## ZrSi2 (zirconium disilicide) (Cmcm), vacancy-mediated migration of Zn, on Si's site, paired with a Si vacancy, axes c < a < b, rich limits from the pure elements or spontaneous vacancy formation, competing phases ignored
optB86b-vdW on r²SCAN geometries results
remark: the same calculation in r2SCAN missed its lab check; diffusion in real samples may be far faster
activation energy of diffusion with equilibrium vacancies (Zr-rich): 1.41 eV
activation energy of diffusion with equilibrium vacancies (Si-rich): 2.41 eV

## Ru2Al3 (I4/mmm), vacancy-mediated migration of Mn, Ru-substitutional, in a pair with V_Ru, rich limits at Δμi = 0 or zero vacancy formation energy, whichever is reached first, without other compounds
RPBE on r²SCAN geometries results
remark: the same calculation in r2SCAN missed its lab check; an upper bound; diffusion in real samples may be far faster
activation energy of diffusion with equilibrium vacancies (Ru-rich): 5.29 eV
activation energy of diffusion with equilibrium vacancies (Al-rich): 3.61 eV

## CoSi2 (cobalt disilicide) (Fm-3m), vacancy-mediated migration of Zn, Si-substitutional, in a pair with V_Si, rich limits at Δμi = 0 or zero vacancy formation energy, whichever is reached first, without other compounds
RPBE on r²SCAN geometries results
remark: the same calculation in r2SCAN missed its lab check; a structure wasn't relaxed in its final electronic state; an upper bound; diffusion in real samples may be far faster
activation energy of diffusion with equilibrium vacancies (Co-rich): 2.56 eV
activation energy of diffusion with equilibrium vacancies (Si-rich): 3.18 eV

## MoC (molybdenum monocarbide) (P-6m2), vacancy-mediated migration of Cd, Mo-substitutional, in a pair with V_Mo, rich limits at Δμi = 0 or zero vacancy formation energy, whichever is reached first, without other compounds
PBEsol on r²SCAN geometries results
remark: the same calculation in r2SCAN missed its lab check; diffusion in real samples may be far faster
activation energy of diffusion with equilibrium vacancies (Mo-rich): 9.13 eV
activation energy of diffusion with equilibrium vacancies (C-rich): 8.67 eV

## WC (P-6m2), Zn migration by the vacancy mechanism, on W's site, paired with a vacancy of W, rich limits set by the pure elements or spontaneous vacancies, ignoring other compounds
PBEsol on r²SCAN geometries results
remark: the same calculation in r2SCAN missed its lab check; diffusion in real samples may be far faster
activation energy of diffusion with equilibrium vacancies (W-rich): 9.47 eV
activation energy of diffusion with equilibrium vacancies (C-rich): 8.98 eV

## Ta2C (tantalum hemicarbide) (P-3m1), vacancy-mediated migration of Rh, Ta-substitutional, in a pair with V_Ta, rich limits at Δμi = 0 or zero vacancy formation energy, whichever is reached first, without other compounds
r2SCAN meta-GGA results
remark: this method missed its lab check; diffusion in real samples may be far faster
activation energy of diffusion with equilibrium vacancies (Ta-rich): 8.02 eV
activation energy of diffusion with equilibrium vacancies (C-rich): 6.93 eV

## RuTi (Pm-3m), vacancy-mediated migration of K, Ru-substitutional, in a pair with V_Ru, rich limits at Δμi = 0 or zero vacancy formation energy, whichever is reached first, without other compounds
PBEsol on r²SCAN geometries results
remark: the same calculation in r2SCAN missed its lab check; diffusion in real samples may be far faster
activation energy of diffusion with equilibrium vacancies (Ru-rich): 6.21 eV
activation energy of diffusion with equilibrium vacancies (Ti-rich): 4.70 eV

## Mo3Si (trimolybdenum silicide) (Pm-3n), vacancy-mediated migration of Ag, Mo-substitutional, in a pair with V_Mo, rich limits at Δμi = 0 or zero vacancy formation energy, whichever is reached first, without other compounds
r2SCAN meta-GGA results
remark: this method missed its lab check; an upper bound; diffusion in real samples may be far faster
activation energy of diffusion with equilibrium vacancies (Mo-rich): 4.12 eV
activation energy of diffusion with equilibrium vacancies (Si-rich): 3.68 eV

## RhSi (rhodium silicide) (Pnma), vacancy-mediated migration of Ti, Rh sublattice, paired with V_Rh, lattice parameters b < a < c, rich limits at the elemental references or the onset of spontaneous vacancy formation, other compounds not considered
PBEsol on r²SCAN geometries results
remark: the same calculation in r2SCAN missed its lab check; an upper bound; diffusion in real samples may be far faster
activation energy of diffusion with equilibrium vacancies (Rh-rich): 5.62 eV
activation energy of diffusion with equilibrium vacancies (Si-rich): 3.85 eV